DFT results

Compound	Symmetry	Functional	Real part of the complex refractive index at 589 nm with excitonic effects
Mg6PbO8	Fm-3m	HSE06+BSE	1.919
CdSiN2	I-42d	G0W0+BSE	2.409